| crystal | symmetry | system | theory | remark | result |
|---|---|---|---|---|---|
| clean Ta(110) surface | - | surface Ta atom (bonded to H and 10 Ta; level with the adsorbate-free surface's top heavy atom; one of 2 alike) beside the adsorbed product of the step SiH4 → SiH3* + H*, at a coverage of 0.81/nm² | r2SCAN ΔSCF on r2SCAN+rVV10 geometries | its lab check passed, but had no case like this; the product may have lower forms | core-level Ta 4f7/2 binding energy (from the Fermi level, calibrated to one measured line) 21.89 eV; core-level Ta 4f7/2 binding-energy shift (relative to the substrate's own line) 0.32 eV; initial-state part of the Ta 4f7/2 shift (relative to the substrate's own line) 0.40 eV; final-state (screening) part of the Ta 4f7/2 shift (relative to the substrate's own line) -0.08 eV |
| perovskite-type BaTiO$_3$ in which strontium replaces 1 of the barium atoms and hafnium replaces 1 of the titanium atoms in 8 formula units | - | one stress-free quasi-random supercell, space group: R3m, pseudocubic axes: a ≤ b ≤ c, single domain, temperature: 0 K, strain: fixed | LDA | the same calculation in r2SCAN+rVV10 missed its lab check; seems to include a switch that may be irreversible; the cell is polar, so this may be a frozen ferroelectric's response | permittivity between fields of ±1 MV/cm (along c) 234; polarization induced by 1 MV/cm (along c, in the stiffer sense) 4.52 μC/cm²; energy density stored at 1 MV/cm (along c, in the stiffer sense) 2.14 J/cm³; polarization induced by 1 MV/cm (along c, in the softer sense) 36.66 μC/cm²; energy density stored at 1 MV/cm (along c, in the softer sense) 6.39 J/cm³ |
| SiH$_3$Cl* dissociating into SiH$_3$* and Cl* on Ru/Si-terminated RuSi (CsCl type) (110) precovered with 6.2 CO per square nanometre | - | simulation cell of 0.97 nm² in the surface plane | harmonic transition-state theory on optB88-vdW//rev-vdW-DF2 | the same calculation in rev-vdW-DF2 missed its lab check on clean surfaces' barriers; the surface itself rearranges | log10 of the backward rate constant in s⁻¹ (300 °C, per site at unit coverages) 4.2 |
| silylation channel of the gas-phase RhCl3 + SiH2Cl2 reaction leading to Rh(SiHCl2)Cl2 + HCl | - | - | ωB97X-D3(BJ) | - | H-Si distance (reacting bond in the second reactant) 1.47 Å; H-Si Mayer bond order (reacting bond in the second reactant) 0.94 |
| Ru(acac)2(CO)2 adsorbed on Ru(10-15) precovered with 8.9 H per nm² | - | 1.69 nm² cell, acac: acetylacetonate | rev-vdW-DF2 | - | net Bader charge on the adsorbate -0.64 e; work function change on adsorption -1.50 eV; highest harmonic wavenumber of the adsorbate 3114 cm-1 |
| clean Pt(111) surface | - | C atom (in CH3Ga; bonded to 3 H and Ga) of reacted GaMe3 (split into CH3Ga (on Pt) and 2 × CH3 (on Pt)), at a coverage of 0.94/nm² | PBEsol ΔSCF on r2SCAN+rVV10 geometries | its lab check passed, but had no case like this; other products may be lower | core-level C 1s binding energy (from the Fermi level, calibrated to one measured line) 283.65 eV |
| B$_2$Hf | P6/mmm | Rh$_\text{B}$, element-rich limits at μ$_i$ = μ$_i$(pure element) or where a vacancy formation energy reaches zero, other compounds neglected | optB86b-vdW on r2SCAN geometries | not checked against measurements; may not be converged with the cell's size | solution energy (Hf-rich, Rh from bulk Rh) 2.89 eV; solution energy (B-rich, Rh from bulk Rh) 4.45 eV |
| pre-reactive complex for the protonolysis reaction GeH$_2$(OH)$_2$ + H$_2$O → GeH(OH)$_3$ + H$_2$ in the gas phase | - | in the singlet electronic state | ωB97X-D3(BJ) | - | entropy at 298 K and 1 bar relative to the separated reactants -124.0 J/(mol K); total Hirshfeld charge on the first reactant's atoms -0.01 e |
| AlN | P63mc | Ni on Al's site at the threading screw (c-type) dislocation, Burgers vector [0001], line along [0001], lowest core structure found, one defect per 10.0 Å of line | r²SCAN | - | distance from Ni to its nearest atom (in the bulk, charge -1) 2.00 Å; Löwdin charge of Ni (in the bulk, charge -1) 1.26 e; Hirshfeld moment of Ni (in the bulk, charge -1) 1.59 μB |
| OH-terminated amorphous SiO$_2$ (4.1 OH nm⁻²) | - | reaction O-H* + O-Nb(OEt)4* → (O)2Nb(OEt)3* + EtOH (later ligand exchange; following O-H* + Nb(OEt)5 → O-Nb(OEt)4* + EtOH; the grafted Nb is bonded to one O and one OH of the surface), periodic cell with a 1.45 nm² cross section | r2SCAN+rVV10 | one patch of a glass that a learned potential made | H-O distance at the transition state (a bond that the reaction forms) 1.28 Å; O-H distance at the transition state (a bond that the reaction breaks) 1.15 Å; Nb-O distance at the transition state (a bond that the reaction breaks) 2.10 Å; lower bound on the transition state's imaginary frequency 636 cm-1 |
| reaction AlH3(N(CH3)3)* → AlH2(N(CH3)3)* + H* on Al/Sc-terminated Al3Sc(111) precovered with 2.5 (MeCp) per nm² | - | simulation cell of 2.03 nm² in the surface plane | harmonic transition-state theory on rev-vdW-DF2 | this method missed its lab check on clean surfaces' barriers; the surface itself rearranges; the layer rearranges into a higher form than its reference, and a lower one may exist; it may split as it lands; may include a further rebuilding of the surface; may be too fast, as any rise to the separated fragments isn't counted | log10 of the forward rate constant in s⁻¹ (200 °C) 9.4; log10 of the forward rate constant in s⁻¹ (300 °C) 9.8; log10 of the forward rate constant in s⁻¹ (400 °C) 10.2 |
| adsorbate-free GaAs(110) | - | band of the symmetric Mo-O stretch of O bonded to Ga and Mo (one mode per cell) at the reacting site after the step MoO2Cl2 → MoO2Cl* + Cl*, lateral cell size 1.4 nm² | rev-vdW-DF2 | the product may have lower forms | harmonic wavenumber 847 cm-1 |
| reactant complex of the gas-phase ligand exchange MoH2(EtCp)2 + Zn(C2H5)2 → MoH(C2H5)(EtCp)2 + ZnH(C2H5) | - | in the singlet electronic state | ωB97X-D3(BJ) | - | Mo-H distance (bond that the reaction breaks) 1.68 Å; Mo-H Mayer bond order (bond that the reaction breaks) 0.74; Zn-C distance (bond that the reaction breaks) 2.01 Å; Zn-C Mayer bond order (bond that the reaction breaks) 0.92; Mo-C distance (bond that the reaction forms) 4.19 Å; Mo-C Mayer bond order (bond that the reaction forms) 0.00 |
| P on Si's site with added H near the interface of Si3N4 on Si(001) | - | 9.3 Å into the Si from interface 1 | r²SCAN | one site in one model; not checked against measurements | binding energy (positive if bound) relative to a free H atom (charge +1 before and after) 0.92 eV; binding energy (positive if bound) relative to a free H atom (Fermi level at the VBM of Si) 0.92 eV |
| polar orthorhombic Hf$_{0.5}$Zr$_{0.5}$O$_2$ with Ce substituting for 12.5% of the cations | - | (111) film, +2% biaxial strain, Hf$_{14}$Zr$_{14}$Ce$_4$O$_{64}$ SQS cell, homogeneous polarization switching via the tetragonal phase | LDA | not checked against measurements | switching barrier 23.5 meV per formula unit; energy of the reversed state relative to the start, with the dopants left in place -4.9 meV per formula unit; spontaneous polarization (half the charge switched along c) 45.1 μC/cm² |
| perovskite-type SrZrO$_3$ in which lanthanum replaces 1 of the strontium atoms and nitrogen replaces 1 of the oxygen atoms in 8 formula units | - | unstressed, most stable arrangement identified, Pm space group | r2SCAN+rVV10 | not checked against measurements | share of N in the valence band edge 0.47; share of O in the valence band edge 0.38; share of Zr in the valence band edge 0.13; share of Zr in the conduction band edge 0.81; share of O in the conduction band edge 0.07; share of Sr in the conduction band edge 0.07 |
| OH-terminated anatase TiO$_2$(001) with 4.7 terminal OH groups per nm² | - | reaction O-Ti(NMe2)3* + O3 → O-Ti(NMe2)2(NMeCH2-OOOH)* (oxidant's insertion; following O-H* + Ti(NMe2)4 → O-Ti(NMe2)3* + HNMe2; the grafted Ti is bonded to one O of the surface), 1.28 nm² slab cell | transition-state theory on RPBE//r2SCAN+rVV10 | not checked against measurements; one determinant describes ozone poorly; the starting surface has a lower form | log10 of the rate of crossing the barrier in s⁻¹ (from the gas at 1 Torr, per free site, 300 °C) 0.2; log10 of the rate of crossing the barrier in s⁻¹ (from the gas at 1 Torr, per free site, 400 °C) 0.4 |
| oxygen vacancy (V_O) close to the interface between amorphous La$_2$O$_3$ and amorphous SiO$_2$ | - | 0.8 Å from interface 2 in a-La$_2$O$_3$, coordinated by 3 La and 1 Si, E$_F$ at the a-La$_2$O$_3$ VBM, chemical potential referenced to O$_2$ molecules | HISS | one site in one model; the defect moves or rebonds away from this site; not converged with the cell's size; not checked against measurements | formation energy (charge +1) 3.36 eV |
| amorphous InGaO_x (In/Ga = 2/1) | - | Ga atom (bonded to 5 O; 3.35 Å from the defect) at an O vacancy (charge +2; the missing O was bonded to 4 In; nearest metals In at 2.1 Å, In at 2.2 Å, In at 2.4 Å, In at 2.7 Å and In at 3.2 Å) | r²SCAN | such values missed their lab check; a learned potential made the glass | quadrupole coupling C_Q of ⁷¹Ga -25.7 MHz; field-gradient asymmetry η 0.48 |
| short-circuited WSi$_2$(001)/HfO$_2$(001)/WSi$_2$(001) capacitor with a ferroelectric Pca2_1 film and Si-terminated electrodes | - | 8 cation planes thick, tetragonal WSi2 strained to fit the film, abrupt single-domain model, polarization counted from cubic fluorite, polarized from bottom to top, with one O moved from the film's outermost layer into the electrode at the bottom interface, one per 52 Å², neutral cell | RPBE on r2SCAN+rVV10 geometries | the same calculation in r2SCAN+rVV10 missed its lab check | energy to move that O into the electrode 3.74 eV |
| o-HfO$_2$ | Pca2$_1$ | Al$_\text{Hf}$–F$_\text{O}$, charge +1, spin 1/2, on the O site with 3 Hf at a mean 2.10 Å, about C1 symmetry, nucleus: Hf with 7 O at 2.01 to 2.30 Å, 2.3 Å from the atom with the most spin | r2SCAN on HSE06 geometries | a lower, rearranged state exists; the electron may be partly the host's own | net spin on the atom (in its Voronoi cell) -0.007 electrons |
| NTi | Fm$\bar{3}$m | Os solute, element-rich limits at μ$_i$ = μ$_i$(pure element) or where a vacancy formation energy reaches zero, other compounds neglected | optB86b-vdW on r2SCAN geometries | the same calculation in r2SCAN missed its lab check | equilibrium activation energy of diffusion by Ti vacancies, from its most stable site (Ti-rich) 5.81 eV; equilibrium activation energy of diffusion by N vacancies, from its most stable site (Ti-rich) 4.07 eV; equilibrium activation energy of diffusion by Ti vacancies, from its most stable site (N-rich) 3.29 eV; equilibrium activation energy of diffusion by N vacancies, from its most stable site (N-rich) 11.62 eV |
| polar orthorhombic (Pca21) Hf0.75Zr0.25O2 with Mg on 6.25% of the cation sites and compensating vacancies on 3.12% of the O sites | - | stress-free, one quasi-random Hf23Zr7Mg2O62 cell, lowest unconstrained path found for polarization reversal in 32 formula units | r2SCAN+rVV10 | - | volume per cation site (at the transition state) 33.26 Å³; theoretical band gap (at the transition state) 4.64 eV |
| Si2N2O | Cmc21 | B on Si's site next to O on N's site, charge 0, C1 symmetry, local vibrational mode: the 2nd highest of 2, in a phonon gap | HSE06 at r2SCAN's lattice | its lab check passed, but had no case like this; may lie within the host's longitudinal optical band | harmonic wavenumber 814 cm-1 |
| Ni(cyclo[CCHCHCHCH])(NO)* → Ni(NO)* + cyclo[CCHCHCHCH]* on Al-terminated NiAl(100) | - | - | optB88-vdW//rev-vdW-DF2 | the same calculation in rev-vdW-DF2 missed its lab check; an adsorbate's ring lies on the surface, and has nearly left its metal; a lower path, on which other bonds change too, may exist | activation barrier from the adsorbed reactant 0.79 eV |
| intermediate for Si-O bond breaking in SiO$_2$ wet etching by aqueous F⁻ (cluster model SiF$_3$-OSiH$_3$) | - | no further explicit waters, etchant at 1 mol/L, associative path; at this point: adduct | B3LYP-D4/C-PCM | - | Si-O distance (bond to the leaving group) 1.653 Å |
| ordered Mg$_{0.25}$Zn$_{0.75}$Se | P$\bar{4}$3m | Ta$_\text{Mg}$, ordered compound, μ$_i$ set to the pure elements | rev-vdW-DF2 with HSE06 band edges | not checked against measurements | formation energy with Fermi level in mid gap 3.56 eV; most stable charge with Fermi level in mid gap 1 e |
| diamond-cubic Ge | Fd$\bar{3}$m | P$_\text{Ge}$–V$_\text{Ge}$, at the measured lattice, charge -3, C3v symmetry, local vibrational mode: the only one, 2-fold degenerate | RPBE | - | harmonic wavenumber (64-site cell, one k-point) 333 cm-1 |
| amorphous In-Zn oxide (In:Zn = 2:1) | - | O atom (bonded to 3 In and 1 Zn; 2.68 Å from the defect) at an O vacancy (charge 0; the missing O was bonded to 1 In and 3 Zn; nearest metals Zn at 1.9 Å, In at 2.2 Å, Zn at 2.3 Å, Zn at 2.3 Å and In at 3.3 Å) | HSE06 on r2SCAN geometries | such values missed their lab check; a learned potential made the glass; includes a lasting rearrangement of the glass | quadrupole coupling C_Q of ¹⁷O 1.50 MHz |
| amorphous InGaO_x (In/Ga = 1/1) | - | In atom (bonded to 6 O; 3.16 Å from the defect) at an O vacancy (charge +2; the missing O was bonded to 2 In and 1 Ga; nearest metals In at 1.9 Å, In at 2.3 Å, Ga at 2.6 Å, Ga at 3.1 Å and In at 3.2 Å) | LAK on r2SCAN geometries | such values missed their lab check, which had only other elements; a learned potential made the glass | quadrupole coupling C_Q of ¹¹⁵In 229 MHz |
| (CH3)2NNH2(ads) → CH3N(CH2)NH2(ads) + H(ads) on Rh(111) at a Cl precoverage of 6.0 nm⁻² | - | 1.01 nm² cell | optB88-vdW//rev-vdW-DF2 | the same calculation in rev-vdW-DF2 missed its lab check on clean surfaces' barriers | activation barrier from the adsorbed reactant 0.79 eV; energy of the transition state less that on the clean surface, both relative to the gas 0.02 eV |
| Li/Ta co-substituted wurtzite GaN with cation-site fractions of 4.17% Li and 4.17% Ta | - | unstressed, disorder represented by a single Ga$_{44}$Li$_2$Ta$_2$N$_{48}$ quasirandom cell | LDA | not checked against measurements | lattice constant a 3.168 Å; lattice constant c 5.143 Å |